{"compound": "CsCl-type LiAg", "space_group": "Pm-3m", "method": "GGA-PBE", "remark": "doubtful", "mean Fermi speed [10⁵ m/s]": 10.13}
{"compound": "CuAlCr4S8", "space_group": "F-43m", "method": "MACE-MPA-0 (machine-learned potential)", "V/N [Å3/atom]": 17.6}